DFT results

We ran r2SCAN+rVV10 on rescaled PBEsol geometries on the solute Mo on the (111) surface of Cu (Fm-3m, No. 225) (Mo substituting for a mid-terrace surface Cu atom on unreconstructed vicinal (332), close-packed B-type steps (triangular microfacet), terrace width 11.7 Å, one Mo per 7.6 Å of step) (remark: relaxed with another moment than this method's; a lower electronic state may be missing) and found that its local magnetic moment on Mo is 1.9 Bohr magnetons.

We ran RPBE on rescaled PBEsol geometries on the solute Mo on the (0001) surface of Ru (P6_3/mmc, No. 194) (substitutional Mo on a mid-terrace top-layer Ru site, one every 8.1 Å along the step direction, B-type step (close-packed, triangular microfacet), unreconstructed stepped (01-19) surface with alternating A/B steps and terraces averaging 10.5 Å wide) and found that its local magnetic moment on Mo is 0.0 Bohr magnetons.